DFT results

orthorhombic titanium silicide TiSi2 [Fddd, orthorhombic], manganese on the titanium site (Mn_Ti), a < b < c axis setting by RPBE (remark: not checked against measurements; it's magnetic in only some functionals) → E_f − E_f,min for Mn sites, Ti-rich limit bounded by zero native defect formation energy 0.60 eV, E_f − E_f,min for Mn sites, Si-rich limit bounded by zero native defect formation energy 0.00 eV, formation energy relative to the most stable Mn site, at the midpoint of the chemical potential range 0.00 eV
orthorhombic nickel silicide NiSi [Pnma, orthorhombic], manganese on the nickel site (Mn_Ni) by RPBE (remark: not checked against measurements) → E_f − E_f,min for Mn sites, Ni-rich limit bounded by zero native defect formation energy 0.46 eV, E_f − E_f,min for Mn sites, Si-rich limit bounded by zero native defect formation energy 0.00 eV, formation energy relative to the most stable Mn site, at the midpoint of the chemical potential range 0.00 eV
NiAl [Pm-3m], Mn on Ni's site by PBEsol (remark: not checked against measurements; it's magnetic in only some functionals) → E_f − E_f,min for Mn sites, Ni-rich limit bounded by zero native defect formation energy 1.12 eV, E_f − E_f,min for Mn sites, Al-rich limit bounded by zero native defect formation energy 0.00 eV, formation energy relative to the most stable Mn site, at the midpoint of the chemical potential range 0.12 eV